Simulation summary

Calculations on a Zn atom (bonded to 4 O at 1.92 to 2.03 Å) in amorphous InGaZnO$_4$ with a low mass density of 5.24 g cm⁻³ (defect-free, melt-quenched sample 3) with HSE06 on r²SCAN geometries (remark: such values missed their lab check; a learned potential made the glass; the sign means little, as η is near 1) yield a nuclear quadrupole coupling constant C_Q of ⁶⁷Zn of -22.4 MHz.